DFT results

Compound  Space group  Case  Method  Result
TaCoNi2(100)  Amm2  slab: large  RPBE  adsorption energy of N by RPBE -0.91 eV; adsorption energy of NH by RPBE -0.95 eV; adsorption energy of N less that of NH by RPBE 0.04 eV
Y2ThGeSi4  Amm2  -  RPBE  adsorption energy of N by RPBE -0.83 eV